First-principles data

PET-MAD corrected by r2SCAN, by classical dynamics run on Li2SrCaN2 (space group No. 11), element: Li, temperature: 600, vacancies: 2 (remark: perhaps an upper limit) finished: log₁₀ Dtr of Li (or upper bound) at 600 K for a vacancy fraction of 2% on its sublattice (classical MD, DFT-corrected potential) = -5.43 cm²/s